Calculated properties

Crystal; Space group; System; Method; Result
BaAgBiSe3; P21/m; (010) surface, 6.4 Å film; HSE06; "nearest-neighbor distance averaged over all atoms 2.734 Å; film thickness (nucleus to nucleus) 5.184 Å; shortest nearest-neighbor distance 2.579 Å"
trigonal Li₂UN₂; P-3m1; (11-20) face, 5.2 Å thin film; PBEsol; "nearest-neighbor distance averaged over all atoms 1.991 Å; film thickness (nucleus to nucleus) 5.140 Å; shortest nearest-neighbor distance 1.905 Å"
monoclinic Ga₆P₂As₃Sb; Cm; (010) face, 17.9 Å thin film; HSE06; "nearest-neighbor distance averaged over all atoms 2.405 Å; film thickness (nucleus to nucleus) 16.68 Å; shortest nearest-neighbor distance 2.296 Å"
Zn3S2Te; P63mc; (10-10) surface, 3.4 Å film; HSE06; "nearest-neighbor distance averaged over all atoms 2.245 Å; film thickness (nucleus to nucleus) 3.250 Å; shortest nearest-neighbor distance 2.099 Å"
monoclinic MgV₂Se₄; C2/m; (010) face, 6.8 Å thin film; PBEsol; "nearest-neighbor distance averaged over all atoms 2.402 Å; film thickness (nucleus to nucleus) 5.806 Å; shortest nearest-neighbor distance 2.343 Å"
Au₂InSn; -; (11-20)-cut slab, thickness: approx. 8 Å, indexing: ordered cell, substitution: Ag for outermost In; PBEsol; "nearest-neighbor distance averaged over all atoms 2.742 Å; height difference Δz between the highest and lowest atoms 5.660 Å; nearest-neighbour separation between a substitutional atom and the host film 2.785 Å"
SrCu2Sn; P63/mmc; (11-20) surface, 8.8 Å film; PBEsol; "nearest-neighbor distance averaged over all atoms 2.689 Å; film thickness (nucleus to nucleus) 6.883 Å; shortest nearest-neighbor distance 2.541 Å"
SrCuAs; P63/mmc; (11-20) surface, 8.4 Å film; r²SCAN; "nearest-neighbor distance averaged over all atoms 2.580 Å; film thickness (nucleus to nucleus) 6.344 Å; shortest nearest-neighbor distance 2.313 Å"
trigonal CrTi₂MoN₄; P3m1; (11-20) face, 4.2 Å thin film; PBEsol; "nearest-neighbor distance averaged over all atoms 1.967 Å; film thickness (nucleus to nucleus) 2.780 Å; shortest nearest-neighbor distance 1.869 Å"
Ir4Zn5; -; (110) film, about 11 Å thick ({100} on the underlying cubic axes), with Li for the outermost Zn; PBEsol; "nearest-neighbor distance averaged over all atoms 2.588 Å; height difference Δz between the highest and lowest atoms 10.72 Å; nearest-neighbour separation between a substitutional atom and the host film 2.927 Å"
RuIrCo4; Amm2; (010) surface, 5.2 Å film; PBEsol; "nearest-neighbor distance averaged over all atoms 2.381 Å; film thickness (nucleus to nucleus) 3.844 Å; shortest nearest-neighbor distance 2.326 Å"
Mg3HfTi2N6; C2/m; (010) surface, 4.6 Å film; HSE06; "nearest-neighbor distance averaged over all atoms 2.022 Å; film thickness (nucleus to nucleus) 3.116 Å; shortest nearest-neighbor distance 1.919 Å"